Calculated properties

formula, space group, case, method, remark, substitution energy [eV]
PdNi7Ge4, Pm, "Cu substituting for Ni (site 2 of 7), 1 in 14", SOGGA, -, 0.66
Pd2AuSi4, R-3m, "Al substituting for Si (7-fold site), 1 in 28", AM05, doubtful: it includes the strain energy of another functional's geometry, -0.47
FeAl6, Cmcm, "Hf substituting for Al (site 2 of 3), 1 in 24", vdW-DF3-opt1, doubtful: it includes the strain energy of another functional's geometry, -0.25
Nb3Au2, I4/mmm, "Ti substituting for Nb (next to 2 Au and 12 Nb), 1 in 15", PBEsol, -, 0.13
VMoRu, P4/nmm, "point defect Cr(V), 1 in 8", r2SCAN+rVV10, -, 1.20
PtPd3Te8, P-3m1, "point defect Fe(Pd) (site 2 of 2), 1 in 9", vdW-DF2, doubtful: it includes the strain energy of another functional's geometry, 0.84
ordered Cd0.75Hg0.25S0.5Te0.5, R3m, "point defect Bi(Te) (next to 1 Cd and 3 Hg), 1 in 8", SCAN+rVV10, doubtful: it includes the strain energy of another functional's geometry, 1.07
TiMo3Ga2C2, P3m1, "point defect Nb(Mo) (site 2 of 3), 1 in 12", PBEsol, -, -0.83
MgCu8In3, P3m1, "Pb substituting for In (next to 12 Cu, 3 In and 1 Mg), 1 in 9", HSE06, -, 0.57
Sc4CuC2Sb, P-6m2, "point defect Ge(Sb), 1 in 4", r2SCAN, "doubtful: the cells may differ in a second way, such as a distortion that only some of them made, so their differences needn't come from the stated change", 0.26
triclinic CaGe2O5, -, "point defect As(O) (site 1 of 5), 1 in 20", MACE-MPA-0 (machine-learned potential), doubtful, 6.21
HfNb2CN2, I4mm, "point defect F(C), 1 in 5", r2SCAN, doubtful, -1.26
GeCu2O4, C2/c, "S substituting for O, 1 in 16", LDA, doubtful: it includes the strain energy of another functional's geometry, 2.33
TiTaIr2Co4, P4mm, "Ru substituting for Ir, 1 in 8", HSE06, -, 0.81
La5GaTe8, I-4, "point defect Y(La) (site 2 of 2), 1 in 10", optB88-vdW, doubtful: it includes the strain energy of another functional's geometry, 0.69
Sc3Cu4Si4, C2/m, "point defect Ge(Si) (3-fold site), 1 in 12", r2SCAN, -, 0.02